Simulation summary

[LDA against the same mixture] tetragonal Mg₂PdIn₂ [P4/mmm, No. 123], compare: mixture: formation energy with respect to competing phases (LDA) = 30 meV atom⁻¹
[LDA against the same mixture] monoclinic Lu₆(BO₃)₄(CO₃)₂(C₂O₄) [P2₁/c, No. 14], compare: mixture: formation energy with respect to competing phases (LDA) = 82 meV atom⁻¹